Computed values

Crystal	System	Method	Remark	Result
N-covered Ir(111) at a coverage of 11.8 N atoms/nm², starting from the clean surface	removal of one surface atom as Ir(g), 0.76 nm² supercell	rev-vdW-DF2//r2SCAN+rVV10	not checked against measurements; an upper bound	removal energy of the most easily removed site found, with surface species providing any ligands 8.65 eV
Cu_Al at the Σ5 (310)[001] STGB of CsCl-type RuAl	substitutional at the most compressed Al site, one solute per 0.84 nm²	r2SCAN	not checked against measurements	impurity segregation energy with respect to a substitutional lattice site in bulk RuAl (negative if bound) -0.04 eV